Simulation summary

Compound  Symmetry  Case  Functional  Result
Ga4Au3PdY2  P-4m2, No. 115  -  HSE12s  calculated band gap 0.00 eV
HgMg2S2Te  P3m1  +1% uniaxial strain along [0001], other dimensions held  DFT (r2SCAN)  energy relative to the unstrained cell 0.668 meV/atom; uniaxial stress, positive in tension 0.818 GPa
NiSiS  Pca21  -  DFT (PBEsol)  hole mass (harmonic mean over directions) 0.396 m_e
MgPb3S2SeTe  I4mm  +1.6% uniaxial strain along [110]  DFT (r2SCAN)  lattice constant a 6.036 Å; lattice constant c 24.96 Å; density 6.697 g/cm³; mean distance to the nearest neighbour 2.772 Å; shortest distance from Mg to its first shell of neighbours 2.461 Å; longest distance from Mg to its first shell of neighbours 2.580 Å